crystal	symmetry	case	method	remark	result
ligand-exchange intermediate for RuOF$_4$(g) + Al(CH$_3$)$_2$Cl(g) → RuOClF$_3$(g) + Al(CH$_3$)$_2$F(g)	-	singlet, with both the old and the new bonds	ωB97X-D3(BJ)	-	Ru-F distance (bond that the reaction breaks) 2.17 Å; Ru-F Mayer bond order (bond that the reaction breaks) 0.35; Al-Cl distance (bond that the reaction breaks) 2.43 Å; Al-Cl Mayer bond order (bond that the reaction breaks) 0.39; Ru-Cl distance (bond that the reaction forms) 2.34 Å; Ru-Cl Mayer bond order (bond that the reaction forms) 0.81
a-InGaZnO (In:Ga:Zn = 3:2:1)	-	O atom (bonded to 2 In and 1 Ga at 1.80 to 2.18 Å), defect-free, quenched sample 8	r2SCAN with semicore states	such values missed their lab check; a learned potential made the glass	quadrupole coupling C_Q of ¹⁷O 5.29 MHz
cubic TiC	Fm-3m	interstitial S, S takes a site of C and pushes that atom out, under 1 bar each of H2S and H2, if no compound forms	RPBE on rescaled r2SCAN geometries	not checked against measurements; the lowest interstitial has a host atom off its site, which may take a high barrier to reach; in the undisturbed crystal it would dissolve less, bind to vacancies much more strongly and perhaps move faster	log10 of the solubility in S atoms per host atom (100 °C) -46.6; log10 of the solubility in S atoms per host atom (400 °C) -26.6; log10 of the solubility in S atoms per host atom (800 °C) -17.2
monoclinic ZrO$_2$ of space group P21/c doped with Y (3.12% of cation sites) and Gd (3.12% of cation sites), compensated by vacancies on 1.56% of O sites	-	stress-free, one quasi-random Zr30YGdO63 cell	PBEsol	not checked against measurements	mean optical permittivity 5.20
Sc in place of one Al atom 2.1 Å below the Al/Co-terminated CoAl(110) surface	-	-	rev-vdW-DF2	-	height of Sc above the clean surface's top atoms -2.03 Å; displacement of Sc from the lattice site 0.09 Å; distance from Sc to the nearest Co 2.45 Å; distance from Sc to the nearest Al 2.85 Å; Bader charge of Sc 1.26 e; largest displacement of a host atom 0.15 Å
F loss from WOF$_4$* to give WOF$_3$* and F* on the Si-terminated (112) facet of tetragonal-phase WSi$_2$ already covered by 14.5 F adatoms per nm²	-	1.24 nm² cell	RPBE//rev-vdW-DF2	the layer has a lower arrangement that the search missed; the surface itself rearranges; the layer rearranges into a higher form than its reference, and a lower one may exist; may include a further rebuilding of the surface; it binds differently on the clean surface; the clean surface's value is doubtful	energy of the transition state less that on the clean surface, both relative to the gas 2.44 eV
θ-Al$_2$O$_3$	-	defect pair of a substitutional Hf impurity at the Al site and interstitial H, charge -1, spin 1/2, on the Al site with 6 O at a mean 1.93 Å, about Cs symmetry, nucleus: O with 3 Al at 1.77 to 1.82 Å, 3.48 Å from the atom with the most spin	HSE06	-	isotropic ¹⁷O hyperfine coupling a -68.6 MHz; axial ¹⁷O hyperfine coupling b (A∥ = a + 2b) -7.98 MHz; quadrupole coupling eQVzz/h of ¹⁷O 3.60 MHz; field-gradient asymmetry η 0.09; net spin on the atom (in its Voronoi cell) 0.054 electrons; net s spin on the atom (in its PAW sphere) 0.008 electrons
V_O defect in the interface region of Al$_2$O$_3$ on Si(001)	-	5.3 Å into the amorphous Al2O3 from interface 2, the lower (001) face of Si against Al2O3, at a site bonded to 3 Al	HSE06	one site in one model	net spin moment (charge state 0) 0.00 μB; shortest distance across the vacancy, Al-Al (charge state 0) 3.11 Å